Relaxed structures from a DFT study of S on O's site near the interface of amorphous HfO2 on monolayer MoS2

They can include metastable forms and reference structures, such as a clean host or a free molecule. Learned potentials proposed many of the starting structures, and made any amorphous part.

A periodic cell (H8Hf46Mo16O95S33, charge +3, net moment 1 μB), relaxed in r2SCAN+rVV10:
198
Lattice="12.6898 0 0 0 10.9897 0 0 0 19.6023" pbc="T T T"
S 7.501 1.369 1.534
S 5.905 4.107 1.528
S 7.503 6.862 1.518
S 1.138 1.359 1.605
S 4.305 1.364 1.557
S 10.696 1.366 1.611
S 2.723 4.097 1.587
S 9.112 4.101 1.563
S 12.271 4.099 1.588
S 10.692 6.844 1.565
S 1.155 6.851 1.568
S 4.303 6.863 1.55
S 2.73 9.617 1.563
S 5.898 9.622 1.56
S 9.089 9.629 1.553
S 12.258 9.629 1.636
Mo 2.734 0.449 3.137
Mo 5.906 0.459 3.101
Mo 9.071 0.457 3.119
Mo 4.334 3.192 3.11
Mo 7.496 3.202 3.087
Mo 10.678 3.207 3.149
Mo 2.745 5.937 3.123
Mo 5.915 5.948 3.074
Mo 9.077 5.947 3.094
Mo 12.267 5.937 3.131
Mo 1.162 8.68 3.126
Mo 4.323 8.693 3.107
Mo 7.487 8.688 3.078
Mo 10.67 8.682 3.111
Mo 12.262 0.44 3.175
Mo 1.157 3.186 3.164
S 5.925 4.129 4.638
S 4.353 6.859 4.646
S 7.49 6.869 4.633
S 9.061 9.581 4.622
S 1.157 1.347 4.709
S 4.339 1.366 4.671
S 7.479 1.382 4.661
S 10.638 1.363 4.702
S 2.776 4.112 4.686
S 9.062 4.13 4.666
S 12.26 4.129 4.699
S 1.174 6.848 4.682
S 10.648 6.848 4.655
S 2.752 9.595 4.678
S 5.918 9.608 4.656
S 12.261 9.564 4.678
H 9.01 10.123 6.693
H 11.232 7.434 6.964
H 9.025 3.363 7.119
O 2.523 2.029 7.165
O 12.063 2.575 7.289
O 12.125 7.513 7.328
O 11.909 10.689 7.262
H 6.312 5.372 7.401
O 9.172 10.788 7.374
O 1.606 4.751 7.542
O 6.734 6.242 7.523
Hf 10.723 1.206 7.567
O 3.667 6.596 7.575
O 5.359 3.855 7.766
O 4.331 9.797 7.769
O 8.968 2.785 7.901
O 1.922 9.78 7.917
O 5.209 1.073 8.228
Hf 3.612 4.704 8.204
Hf 3.125 0.517 8.274
Hf 1.053 2.837 8.26
O 11.034 4.975 8.292
Hf 12.671 9.29 8.343
O 7.602 8.963 8.44
Hf 0.122 5.815 8.481
Hf 3.271 8.217 8.546
Hf 6.615 2.563 8.621
Hf 6.009 10.192 8.795
O 1.319 7.496 8.986
O 1.05 1.104 9.238
Hf 7.229 7.042 9.192
O 7.539 0.651 9.272
O 9.128 6.396 9.378
O 10.728 8.818 9.376
Hf 9.135 10.044 9.4
O 10.485 0.706 9.479
O 2.998 3.165 9.521
O 7.527 4.328 9.543
Hf 9.645 4.367 9.548
O 5.324 8.066 9.495
O 0.606 4.237 9.816
O 3.706 5.522 10.1
O 3.174 0.193 10.288
O 0.453 9.696 10.306
O 12.226 6.522 10.396
O 5.991 2.506 10.509
O 11.148 3.137 10.542
O 3.08 8.293 10.676
O 5.801 10.545 10.732
O 8.468 8.515 10.824
Hf 10.226 7.315 10.861
O 6.518 6.182 11.023
Hf 1.172 0.509 11.122
O 8.58 2.611 11.097
Hf 0.931 7.923 11.074
Hf 4.647 6.961 11.186
O 10.295 5.304 11.325
Hf 7.124 1.018 11.397
Hf 10.325 1.545 11.358
Hf 2.964 3.97 11.362
O 8.932 10.888 11.354
Hf 6.883 4.137 11.508
Hf 12.238 4.638 11.516
Hf 4.059 10.176 11.802
O 1.525 5.393 11.91
O 1.731 2.321 12.024
O 11.672 8.278 12.056
O 4.906 4.188 12.23
O 12.065 0.719 12.256
O 5.26 8.566 12.398
O 2.096 10.245 12.422
Hf 8.312 9.274 12.742
O 9.347 7.364 12.938
O 1.567 7.872 12.939
O 4.562 0.617 13.011
O 8.243 4.656 13.03
O 3.808 6.484 13.046
O 6.871 2.408 13.077
O 7.147 10.839 13.165
O 12.273 3.612 13.343
O 9.817 1.614 13.398
O 2.786 3.998 13.636
O 12.264 6.193 13.631
O 9.942 9.761 13.731
Hf 1.867 6.071 13.906
Hf 11.187 7.945 13.923
Hf 1.305 2.604 14.048
O 6.087 5.899 14.143
Hf 11.236 0.31 14.16
Hf 5.074 7.693 14.221
Hf 8.515 2.993 14.275
Hf 4.664 4.444 14.334
Hf 8.101 6.263 14.34
O 7.224 8.279 14.308
Hf 1.697 9.443 14.286
Hf 5.919 0.934 14.382
O 12.332 9.558 14.524
O 1.724 0.581 14.57
O 3.688 9.158 14.697
Hf 11.599 4.82 15.025
O 4.82 2.529 15.093
O 10.074 6.293 15.139
O 12.447 1.755 15.328
O 0.941 4.626 15.289
O 1.476 7.532 15.276
O 10.232 3.321 15.377
O 3.518 5.827 15.405
O 7.9 4.545 15.54
O 7.587 1.763 15.64
O 5.83 10.421 15.72
O 10.533 0.396 16.06
O 2.259 2.64 16.069
O 5.352 7.872 16.209
O 9.286 8.953 16.34
O 7.837 6.951 16.5
Hf 7.108 8.989 16.479
O 1.822 9.716 16.46
Hf 1.456 0.756 16.606
O 5.305 4.484 16.613
O 11.883 7.193 16.609
Hf 4.011 9.527 16.733
Hf 11.159 2.308 16.916
Hf 4.253 2.538 17.06
O 11.822 4.298 17.053
Hf 9.96 7.179 17.09
O 3.428 0.575 17.165
Hf 1.203 4.009 17.239
Hf 1.098 7.774 17.185
Hf 7.17 5.114 17.333
Hf 3.841 5.932 17.4
Hf 7.615 1.666 17.645
O 3.203 7.896 17.666
Hf 9.916 10.415 17.663
O 0.346 2.179 17.828
O 1.67 5.918 17.764
O 7.92 10.556 17.761
O 5.708 1.697 18.037
O 3.208 3.997 18.031
O 9.734 1.489 18.141
O 5.689 9.261 18.11
O 7.772 3.521 18.242
O 9.097 5.769 18.292
O 5.661 6.21 18.452
S 12.624 10.622 18.475
O 10.401 8.58 18.596
O 0.238 9.015 18.57
H 5.945 9.984 18.699
H 5.777 7.117 18.776
H 9.46 5.094 18.879
H 11.346 8.539 18.889

A periodic cell (H8Hf46Mo16O95S33, charge +4), relaxed in r2SCAN+rVV10:
198
Lattice="12.6898 0 0 0 10.9897 0 0 0 19.6023" pbc="T T T"
S 7.722 1.368 1.547
S 9.339 4.093 1.548
S 7.727 6.849 1.54
S 10.935 6.839 1.528
S 1.407 1.352 1.604
S 4.555 1.363 1.598
S 10.938 1.366 1.587
S 2.988 4.095 1.623
S 6.135 4.108 1.563
S 12.532 4.089 1.575
S 1.423 6.841 1.58
S 4.55 6.862 1.603
S 3.002 9.611 1.596
S 6.144 9.615 1.592
S 9.348 9.637 1.553
S 12.535 9.605 1.576
Mo 12.504 0.425 3.138
Mo 6.153 0.453 3.134
Mo 9.322 0.462 3.101
Mo 7.739 3.201 3.095
Mo 10.92 3.202 3.123
Mo 6.158 5.943 3.115
Mo 9.327 5.94 3.076
Mo 12.509 5.93 3.111
Mo 1.413 8.674 3.128
Mo 7.746 8.688 3.091
Mo 10.937 8.68 3.078
Mo 2.98 0.444 3.164
Mo 1.405 3.177 3.17
Mo 4.58 3.187 3.155
Mo 2.99 5.933 3.161
Mo 4.575 8.685 3.151
S 10.898 6.848 4.62
S 7.761 6.864 4.645
S 9.344 9.586 4.608
S 1.379 1.338 4.699
S 4.58 1.357 4.706
S 7.744 1.38 4.663
S 10.887 1.361 4.668
S 3.003 4.101 4.717
S 6.185 4.12 4.672
S 9.322 4.128 4.652
S 12.491 4.121 4.68
S 1.394 6.843 4.687
S 4.598 6.849 4.693
S 2.985 9.585 4.7
S 6.186 9.601 4.683
S 12.504 9.567 4.657
H 9.058 10.138 6.704
H 9.053 3.398 7.149
H 11.153 7.435 7.085
O 2.479 2.037 7.161
O 11.857 10.674 7.232
O 12.055 2.588 7.279
O 12.08 7.515 7.345
H 6.283 5.407 7.404
O 9.127 10.847 7.354
O 6.697 6.285 7.501
Hf 10.714 1.221 7.592
O 1.577 4.769 7.557
O 3.628 6.63 7.553
O 5.318 3.883 7.75
O 4.29 9.816 7.773
O 8.974 2.798 7.911
O 1.883 9.793 7.911
O 5.154 1.097 8.234
Hf 3.583 4.741 8.214
Hf 3.082 0.527 8.288
Hf 1.025 2.861 8.291
O 11.004 4.984 8.312
O 7.553 9.002 8.422
Hf 12.633 9.301 8.355
Hf 0.089 5.824 8.52
Hf 6.569 2.586 8.635
Hf 3.238 8.233 8.563
Hf 5.962 10.223 8.81
O 1.284 7.518 8.996
O 1.008 1.117 9.247
Hf 7.181 7.081 9.189
O 7.49 0.687 9.261
O 9.077 6.411 9.366
O 10.673 8.843 9.356
Hf 9.079 10.081 9.396
O 10.472 0.716 9.487
O 2.964 3.185 9.518
O 7.486 4.337 9.54
O 5.278 8.095 9.51
Hf 9.604 4.385 9.572
O 0.576 4.25 9.859
O 3.657 5.556 10.102
O 3.134 0.205 10.298
O 0.416 9.71 10.312
O 12.193 6.539 10.409
O 5.932 2.535 10.513
O 11.109 3.162 10.583
O 3.04 8.306 10.701
Hf 10.173 7.342 10.839
O 8.407 8.545 10.797
O 5.767 10.57 10.75
O 6.473 6.208 11.01
Hf 1.135 0.524 11.14
O 8.536 2.634 11.106
Hf 0.895 7.939 11.091
Hf 4.605 6.978 11.223
O 10.254 5.338 11.329
O 8.863 10.922 11.336
Hf 7.07 1.059 11.421
Hf 10.28 1.562 11.368
Hf 2.908 3.988 11.37
Hf 6.825 4.17 11.513
Hf 12.188 4.664 11.581
Hf 4.023 10.192 11.818
O 1.489 5.422 11.934
O 11.624 8.286 12.033
O 1.703 2.333 12.054
O 4.841 4.232 12.232
O 12.031 0.734 12.251
O 5.221 8.59 12.432
O 2.05 10.252 12.44
Hf 8.226 9.291 12.725
O 9.267 7.393 12.903
O 4.527 0.606 13.049
O 8.195 4.686 13.005
O 1.499 7.889 12.976
O 6.808 2.446 13.084
O 3.753 6.533 13.071
O 7.118 10.884 13.185
O 9.81 1.668 13.406
O 12.28 3.629 13.401
O 12.192 6.185 13.637
O 9.908 9.807 13.598
O 2.74 4.021 13.674
Hf 1.82 6.095 13.922
Hf 11.08 7.964 13.877
Hf 11.189 0.301 14.141
Hf 1.258 2.64 14.079
O 6.031 5.927 14.131
Hf 8.477 3.03 14.241
Hf 8.052 6.292 14.346
Hf 5.033 7.721 14.275
O 7.169 8.29 14.332
Hf 1.63 9.453 14.305
Hf 5.879 0.911 14.439
Hf 4.63 4.463 14.36
O 12.257 9.541 14.534
O 1.72 0.599 14.585
O 3.587 9.118 14.774
O 4.742 2.528 15.12
O 10.02 6.355 15.11
Hf 11.576 4.934 15.184
O 0.942 4.685 15.341
O 1.326 7.536 15.334
O 12.427 1.712 15.394
O 10.193 3.399 15.444
O 3.469 5.87 15.413
O 7.847 4.543 15.499
O 7.542 1.793 15.598
O 5.786 10.332 15.702
O 10.428 0.379 16.003
O 9.387 8.912 16.112
O 2.164 2.661 16.226
O 5.262 7.793 16.305
O 7.824 6.914 16.456
Hf 7.166 8.919 16.549
O 1.661 9.716 16.488
Hf 1.431 0.732 16.585
O 5.296 4.521 16.585
O 11.938 6.557 16.571
Hf 3.985 9.545 16.782
Hf 11.015 2.228 16.881
Hf 4.227 2.61 17.088
Hf 10.056 7.235 17.086
O 3.393 0.572 17.168
O 11.938 4.019 17.224
Hf 0.812 7.84 17.163
Hf 1.24 4.202 17.268
Hf 7.192 5.102 17.315
Hf 3.864 6.12 17.377
O 7.934 10.592 17.518
Hf 7.604 1.638 17.59
Hf 9.974 10.259 17.597
O 3.061 8.013 17.737
O 1.655 6.059 17.771
O 11.517 8.718 17.778
O 5.686 1.722 18.026
O 3.23 4.139 18.047
O 0.122 1.767 18.083
O 5.674 9.297 18.14
O 9.676 1.398 18.156
O 7.81 3.502 18.211
O 9.22 5.678 18.154
O 8.861 8.424 18.435
S 12.477 0.131 18.511
O 5.694 6.194 18.492
H 9.627 4.929 18.604
H 5.939 10.066 18.662
H 5.866 7.094 18.813
H 8.644 8.093 19.313

A periodic cell (H8Hf46Mo16O95S33, charge +4), relaxed in r2SCAN+rVV10:
198
Lattice="12.6898 0 0 0 10.9897 0 0 0 19.6023" pbc="T T T"
S 7.636 1.668 1.519
S 6.062 4.396 1.545
S 7.646 7.137 1.499
S 2.927 9.921 1.522
S 6.05 9.926 1.534
S 9.226 9.943 1.487
S 1.331 1.707 1.562
S 4.466 1.672 1.551
S 10.829 1.713 1.557
S 2.906 4.41 1.591
S 9.253 4.385 1.564
S 12.438 4.401 1.582
S 1.353 7.105 1.556
S 10.854 7.08 1.563
S 4.474 7.156 1.557
S 12.433 9.967 1.631
Mo 7.645 8.982 3.038
Mo 10.801 8.972 3.034
Mo 2.893 0.75 3.114
Mo 6.062 0.75 3.094
Mo 9.23 0.755 3.073
Mo 12.419 0.803 3.108
Mo 4.494 3.489 3.123
Mo 7.652 3.49 3.095
Mo 10.831 3.507 3.143
Mo 2.921 6.238 3.139
Mo 6.077 6.242 3.087
Mo 9.223 6.232 3.083
Mo 12.446 6.237 3.125
Mo 1.367 8.968 3.065
Mo 4.492 8.995 3.095
Mo 1.327 3.499 3.154
S 7.653 7.178 4.631
S 10.802 7.167 4.617
S 6.089 9.898 4.643
S 9.233 9.875 4.566
S 12.423 9.88 4.571
S 4.489 1.649 4.673
S 10.788 1.645 4.674
S 1.301 1.651 4.678
S 7.646 1.657 4.651
S 2.938 4.408 4.706
S 6.085 4.421 4.657
S 9.221 4.423 4.673
S 12.42 4.427 4.705
S 1.34 7.172 4.681
S 4.52 7.173 4.667
S 2.905 9.896 4.658
H 9.076 10.082 6.729
H 11.201 7.38 6.979
H 9.036 3.291 7.129
O 2.525 1.947 7.161
O 11.848 10.604 7.25
O 12.055 2.52 7.29
O 12.1 7.449 7.326
H 6.316 5.307 7.377
O 9.143 10.763 7.409
O 1.59 4.684 7.528
O 6.74 6.176 7.505
O 3.658 6.53 7.544
Hf 10.72 1.156 7.629
O 5.345 3.78 7.751
O 4.311 9.712 7.772
O 8.973 2.714 7.912
O 1.894 9.697 7.905
O 5.191 0.988 8.222
Hf 1.053 2.766 8.249
Hf 3.598 4.642 8.171
Hf 3.105 0.427 8.261
O 11.001 4.917 8.281
Hf 12.641 9.222 8.337
Hf 0.097 5.745 8.46
Hf 3.244 8.133 8.538
O 7.593 8.893 8.463
Hf 6.585 2.482 8.615
Hf 5.991 10.113 8.795
O 1.292 7.418 8.983
O 0.995 1.025 9.22
Hf 7.202 6.971 9.186
O 7.52 0.577 9.299
O 9.096 6.332 9.391
O 10.698 8.744 9.389
Hf 9.116 9.979 9.435
O 10.485 0.631 9.532
O 2.977 3.102 9.498
O 7.509 4.232 9.543
Hf 9.618 4.311 9.538
O 5.298 7.989 9.498
O 0.58 4.163 9.796
O 3.662 5.468 10.076
O 3.118 0.132 10.277
O 0.407 9.618 10.305
O 12.186 6.45 10.374
O 5.961 2.424 10.504
O 11.099 3.06 10.532
O 3.049 8.224 10.671
O 5.755 10.473 10.728
Hf 10.197 7.251 10.882
O 8.45 8.454 10.867
O 6.485 6.101 11.015
Hf 1.123 0.428 11.103
Hf 0.89 7.843 11.069
O 8.543 2.528 11.166
Hf 4.616 6.883 11.187
Hf 2.919 3.912 11.326
O 10.257 5.235 11.331
Hf 7.09 0.936 11.404
Hf 10.292 1.481 11.412
O 8.915 10.821 11.393
Hf 6.846 4.056 11.497
Hf 12.195 4.569 11.476
Hf 4.009 10.092 11.77
O 1.473 5.327 11.899
O 1.675 2.258 11.979
O 11.643 8.166 12.09
O 4.859 4.119 12.205
O 12.038 0.639 12.319
O 5.179 8.49 12.421
O 2.047 10.16 12.409
Hf 8.297 9.208 12.789
O 1.541 7.788 12.932
O 4.472 0.502 13.037
O 8.193 4.565 13.03
O 3.76 6.396 13.042
O 9.313 7.292 12.989
O 6.791 2.317 13.091
O 7.086 10.752 13.168
O 12.193 3.515 13.283
O 9.783 1.498 13.468
O 2.737 3.918 13.607
O 12.218 6.085 13.66
O 9.902 9.695 13.824
Hf 1.814 5.985 13.893
Hf 1.248 2.539 13.985
Hf 11.16 7.831 13.982
O 6.026 5.829 14.135
Hf 11.236 0.214 14.21
Hf 5 7.613 14.237
Hf 8.438 2.889 14.274
Hf 4.615 4.36 14.302
Hf 8.039 6.165 14.327
O 7.155 8.201 14.319
Hf 1.65 9.359 14.259
Hf 5.841 0.831 14.379
O 12.32 9.469 14.438
O 1.641 0.514 14.536
O 3.605 9.076 14.779
Hf 11.535 4.633 14.966
O 4.772 2.452 15.084
O 10.017 6.103 15.142
O 12.386 1.79 15.281
O 0.88 4.515 15.253
O 1.445 7.454 15.27
O 10.13 3.172 15.438
O 3.462 5.738 15.389
O 7.802 4.437 15.528
O 7.532 1.641 15.64
O 5.756 10.32 15.731
O 2.223 2.564 16.033
O 5.274 7.765 16.239
O 10.956 0.109 16.327
O 11.748 7.386 16.439
O 9.199 8.893 16.353
Hf 1.404 0.717 16.531
O 7.778 6.854 16.473
Hf 7.024 8.899 16.484
O 1.607 9.68 16.538
O 5.235 4.403 16.615
Hf 3.942 9.451 16.782
Hf 11.115 2.196 16.942
Hf 4.197 2.483 17.043
O 11.783 4.195 17.043
Hf 9.855 7.074 17.02
O 3.353 0.496 17.124
Hf 0.981 7.7 17.145
Hf 1.149 3.917 17.206
Hf 7.103 5.02 17.326
Hf 3.77 5.876 17.377
Hf 7.535 1.583 17.639
O 1.558 5.844 17.683
O 3.09 7.831 17.667
O 0.321 2.004 17.808
Hf 9.81 10.273 17.757
O 7.832 10.476 17.752
O 5.629 1.609 18.022
O 3.126 3.938 18.012
O 9.656 1.355 18.103
O 5.608 9.173 18.133
O 7.713 3.433 18.239
O 9.067 5.65 18.243
O 5.586 6.113 18.451
O 10.083 8.404 18.629
H 5.866 9.887 18.735
H 9.412 4.967 18.832
H 5.707 7.003 18.817
O 0.15 8.704 18.779
S 12.514 10.181 19.136
H 10.521 8.105 19.445

A periodic cell (H8Hf46Mo16O95S33, charge +2, net moment 2 μB), relaxed in r2SCAN+rVV10:
198
Lattice="12.6898 0 0 0 10.9897 0 0 0 19.6023" pbc="T T T"
S 4.363 1.161 1.547
S 7.539 1.175 1.538
S 5.946 3.912 1.528
S 9.144 3.916 1.541
S 12.316 3.911 1.539
S 1.207 6.664 1.528
S 7.537 6.651 1.548
S 10.714 6.659 1.523
S 2.798 9.421 1.544
S 1.2 1.168 1.558
S 10.717 1.17 1.571
S 2.779 3.901 1.559
S 4.353 6.668 1.551
S 5.955 9.405 1.568
S 9.105 9.435 1.58
S 12.316 9.424 1.592
Mo 2.782 0.251 3.116
Mo 5.953 0.252 3.106
Mo 9.114 0.267 3.122
Mo 12.31 0.255 3.118
Mo 1.201 2.997 3.121
Mo 4.375 2.993 3.103
Mo 7.541 3.008 3.086
Mo 10.726 3.018 3.108
Mo 2.784 5.743 3.097
Mo 5.954 5.741 3.089
Mo 9.128 5.749 3.09
Mo 12.31 5.754 3.082
Mo 1.216 8.49 3.094
Mo 4.371 8.496 3.111
Mo 7.527 8.483 3.113
Mo 10.715 8.488 3.085
S 5.963 3.918 4.645
S 4.378 6.654 4.647
S 10.712 6.66 4.636
S 9.126 9.389 4.64
S 12.312 9.391 4.643
S 1.192 1.159 4.674
S 4.373 1.165 4.668
S 7.523 1.188 4.665
S 10.708 1.187 4.67
S 2.804 3.92 4.665
S 9.125 3.929 4.652
S 12.309 3.949 4.652
S 1.208 6.659 4.652
S 7.541 6.65 4.653
S 2.785 9.402 4.671
S 5.954 9.408 4.679
H 9.052 10.162 6.694
H 11.313 7.45 6.949
O 2.53 1.992 7.129
H 9.062 3.378 7.103
O 12.14 2.598 7.299
O 12.199 7.526 7.33
O 11.997 10.704 7.283
H 6.358 5.434 7.43
O 9.237 10.832 7.364
O 1.671 4.772 7.541
O 3.711 6.686 7.536
Hf 10.81 1.219 7.559
O 6.704 6.333 7.579
O 5.419 3.914 7.746
O 4.392 9.822 7.796
O 9.012 2.836 7.912
O 1.984 9.782 7.946
Hf 1.143 2.853 8.249
Hf 3.685 4.798 8.163
Hf 3.166 0.515 8.271
O 5.237 1.126 8.261
O 11.125 4.989 8.317
O 7.615 9.057 8.443
Hf 0.047 9.297 8.382
Hf 0.19 5.854 8.465
Hf 6.644 2.62 8.648
Hf 3.348 8.239 8.617
Hf 6.036 10.266 8.856
O 1.392 7.503 9.003
Hf 7.24 7.149 9.225
O 7.586 0.732 9.283
O 1.143 1.139 9.265
O 9.144 6.447 9.331
O 10.753 8.883 9.355
Hf 9.169 10.128 9.402
O 10.551 0.765 9.479
O 3.103 3.224 9.452
Hf 9.659 4.411 9.532
O 7.547 4.376 9.56
O 5.341 8.133 9.579
O 0.814 4.265 9.92
O 3.69 5.637 10.039
O 3.252 0.147 10.277
O 12.222 6.574 10.319
O 0.532 9.682 10.334
O 6.032 2.577 10.546
O 11.207 3.197 10.466
Hf 10.237 7.37 10.813
O 3.11 8.267 10.775
O 8.494 8.605 10.802
O 5.903 10.618 10.804
O 6.575 6.27 11.042
Hf 1.253 0.497 11.139
O 8.67 2.694 11.102
Hf 0.996 7.864 11.112
Hf 2.817 4.079 11.24
O 10.289 5.355 11.3
Hf 4.66 6.919 11.308
Hf 7.204 1.126 11.434
Hf 10.41 1.625 11.359
O 9.004 10.983 11.359
Hf 6.895 4.234 11.527
Hf 12.228 4.7 11.486
Hf 4.139 10.205 11.835
O 1.489 5.658 11.895
O 1.934 2.292 11.983
O 11.708 8.271 12.004
O 4.87 4.445 12.155
O 12.139 0.75 12.257
O 5.302 8.602 12.416
O 2.181 10.269 12.459
Hf 8.332 9.362 12.742
O 9.366 7.453 12.887
O 8.264 4.786 13.023
O 1.481 7.946 13.042
O 4.646 0.623 13.073
O 6.945 2.545 13.083
O 12.494 3.601 13.089
O 3.802 6.626 13.195
O 7.25 10.978 13.205
O 9.938 1.764 13.442
O 2.721 4.166 13.574
O 9.976 9.878 13.709
O 12.22 6.263 13.867
Hf 11.175 8.062 13.86
Hf 1.332 2.693 13.96
Hf 1.781 6.133 13.981
Hf 11.31 0.403 14.175
O 6.088 6.02 14.181
Hf 8.62 3.169 14.266
Hf 4.623 4.614 14.298
Hf 5.155 7.852 14.296
O 7.24 8.362 14.25
Hf 1.702 9.512 14.315
Hf 5.997 1.023 14.428
Hf 8.127 6.416 14.353
O 1.725 0.639 14.53
O 12.339 9.616 14.535
O 3.669 9.215 14.749
O 4.859 2.671 15.015
O 12.492 1.907 15.245
O 10.04 6.734 15.243
O 10.38 3.663 15.438
O 0.848 4.731 15.401
O 1.401 7.599 15.414
O 7.956 4.654 15.528
O 3.421 5.839 15.481
O 7.692 1.906 15.622
Hf 11.56 5.349 15.618
O 5.848 10.496 15.736
O 2.308 2.751 16.017
O 10.835 0.434 16.165
O 5.32 7.975 16.34
O 9.179 9.245 16.331
O 7.806 7.049 16.397
Hf 1.49 0.881 16.526
O 1.764 9.834 16.51
O 5.332 4.615 16.573
Hf 7.081 9.08 16.771
Hf 3.978 9.661 16.769
Hf 11.253 2.443 16.873
O 11.829 7.058 16.935
Hf 4.297 2.682 16.985
O 3.433 0.705 17.108
Hf 1.294 4.067 17.288
Hf 7.196 5.247 17.313
Hf 9.782 7.508 17.294
Hf 1.071 7.863 17.286
O 11.937 4.333 17.396
Hf 3.86 6.071 17.425
Hf 7.644 1.866 17.628
O 3.141 8.03 17.735
Hf 9.867 10.592 17.685
O 0.44 2.135 17.783
O 1.707 6.011 17.805
O 5.715 1.783 17.949
O 7.892 10.816 17.872
O 3.272 4.095 18.04
O 9.272 5.675 18.019
O 9.771 1.717 18.053
O 5.494 9.688 18.198
O 7.673 3.68 18.339
O 5.685 6.242 18.486
O 7.932 8.144 18.485
H 5.691 10.572 18.545
H 9.667 5.02 18.604
O 10.508 8.918 18.58
S 12.623 9.93 18.631
H 5.945 7.069 18.916
H 8.036 8.682 19.28
